First-principles data

Formula  Symmetry  Method  Result
orthorhombic BaLaGaO₄  P2₁2₁2₁  DFT (r2SCAN)  hole mass (along b) 2.5 m_e; hole mass (along c) 2.8 m_e; hole mass (along a) 7.4 m_e
triclinic C₁₂H₅Cl₅  P1̄  r2SCAN+rVV10  hole mass (along [011]) 2.7 m_e; hole mass (at 2° from the normal to the bc plane) 5.7 m_e; hole mass (at 24° from [01−1]) 22 m_e
CsK2Np3S8  Pc  r2SCAN+rVV10  hole mass (at 5° from c) 4.2 m_e; hole mass (at 5° from the normal to the bc plane) 5.8 m_e; hole mass (along b) 7.2 m_e
tetragonal Y₂Cu₂O₂SeS  P4mm  DFT (r2SCAN)  hole mass (in the ab plane) 0.74 m_e; hole mass (along c) 3.6 m_e
rhombohedral CaReF₆  R3̄  DFT (r2SCAN)  hole mass (in the ab plane) 37 m_e
tetragonal GeV₄S₈  I4̄m2  DFT (r2SCAN)  hole mass (in the ab plane) 3.9 m_e; hole mass (along c) 4.6 m_e
triclinic Pd(AsF₆)₂  P1̄  r2SCAN+rVV10  hole mass (at 8° from [1−10]) 14 m_e
orthorhombic K₃GaBi₂  Ibam  r2SCAN+rVV10  hole mass (along b) 0.91 m_e; hole mass (along c) 1.9 m_e; hole mass (along a) 2.9 m_e
rhombohedral LiMnCl₃  R3̄  r2SCAN+U  hole mass (in the ab plane) 3.6 m_e
triclinic TeSe₃O  P1  r2SCAN+rVV10  hole mass (at 2° from [011]) 0.52 m_e; hole mass (at 19° from the normal to the bc plane) 1.5 m_e; hole mass (at 23° from [110]) 3.1 m_e
orthorhombic K₆Pd₃Br₄Cl₈  Amm2  r2SCAN+rVV10  hole mass (along a) 1.3 m_e
monoclinic C₁₂H₄Cl₈CrN₂  C2/c  r2SCAN+rVV10  hole mass (along c) 2.7 m_e; hole mass (normal to the bc plane) 24 m_e; hole mass (along b) 26 m_e
monoclinic K₂H₂Po  C2/c  r2SCAN+rVV10  hole mass (at 8° from [101]) 9.6 m_e; hole mass (along b) 11 m_e; hole mass (at 9° from [10−1]) 18 m_e
monoclinic CsNaPaS₃  P2₁/m  r2SCAN+rVV10  hole mass (along b) 6.2 m_e
monoclinic MgCo₃MnO₈  C2  r2SCAN+U  hole mass (at 7° from a) 3.7 m_e; hole mass (along b) 4.0 m_e; hole mass (at 7° from the normal to the ab plane) 5.4 m_e
orthorhombic Ra₂In₂O₅  Ima2  DFT (r2SCAN)  hole mass (along c) 0.45 m_e; hole mass (along b) 0.61 m_e